Computed values

crystal & symmetry & method & depairing current density without defects [MA/cm²] \\
\hline
HfZrW$_4$ & F-43m & derived from Eliashberg theory (on r²SCAN's linear response, with PBEsol's spin-orbit correction) & 0.00 \\
LaRhSn & P-62m & derived from Eliashberg theory (on r²SCAN's linear response, with PBEsol's spin-orbit correction) & 36.97 \\